crystal	symmetry	method	remark	E_f [eV/atom]	expt.
InGa2AlO6	R3	DFT-LDA	doubtful: it includes the strain energy of another functional's geometry	-2.4	-
NbWO5	I4mm	vdW-DF-cx	-	-2.3	-
RuCoPtNi	Pmm2	r2SCAN meta-GGA	doubtful: it includes the strain energy of another functional's geometry	0.1	-
GaAl2NAs2	P3m1	PET-MAD-S 1.6 (machine-learned potential)	-	-0.4	-
1T-nickel ditelluride	-	PBE+D3(BJ)	-	-0.3	formation enthalpy = -21 kcal/mol (298 K)
BaSrZr2O6	Amm2	r2SCAN meta-GGA	doubtful: it includes the strain energy of another functional's geometry	-3.6	-
strontium tin oxide	P6_3/mmc	PBE+D3(BJ)	-	-1.9	-
MnFeNi6	Fm-3m	AM05	doubtful: it includes the strain energy of another functional's geometry	-0.1	-
MoReSe4	P-6m2	r2SCAN meta-GGA	doubtful: it includes the strain energy of another functional's geometry	-0.4	-
rock-salt zinc monoxide	-	DFT (PBE)	-	-1.5	ZnO (P63mc): formation enthalpy = -350.46 kJ/mol (single crystal, 298.15 K, calorimetry)
GeSi3C3Sn	Pmm2	DFT (PBE)	-	0.2	-
Al2TaNbO8	P2	r2SCAN meta-GGA	-	-3.2	-
WVGe2Si2	P4mm	MACE-MPA-0 (machine-learned potential)	-	-0.2	-
PbSnSSe	R3m	DFT (PBE)	doubtful: it includes the strain energy of another functional's geometry	-0.5	-
BaPbTi2O6	P4/mmm	RPBE	-	-2.6	-
Ge3HfSn2O9	P4mm	r2SCAN meta-GGA	doubtful: it includes the strain energy of another functional's geometry	-1.6	-
Sc3Ga2AlN6	C2/m	PET-MAD-S 1.6 (machine-learned potential)	-	-1.4	-
LaYTi2O6	I-42m	MACE-MPA-0 (machine-learned potential)	-	-3.3	-
zirconium orthogermanate	P-4m2	DFT (PBEsol)	-	-2.4	-
Ba2SrTi3O9	P-3m1	DFT (PBEsol)	-	-3.2	-
Ta2VC3	P-6	vdW-DF-cx	-	-0.1	-
Ga7PSb6	R3m	DFT (PBE)	-	-0.2	-
HfZr2CN2	P3m1	PBE+rVV10L	doubtful: it includes the strain energy of another functional's geometry	-1.6	-
In4Sb3N	P-43m	rVV10	-	0.1	-